Calculated properties

| crystal | system | method | remark | width of a shear domain wall (Frenkel-Kontorova model) [nm] |
|---|---|---|---|---|
| bilayer of WSSe (S-W-Se from the bottom) over WSSe (Se-W-S from the bottom) along the sliding path from AbA BcB to AbA CaC | under +2% biaxial strain, stacking listed bottom to top, anions in uppercase | optB86b-vdW | the same calculation in r2SCAN+rVV10 missed its lab check; sensitive to the choice of valence shells | 3.85 |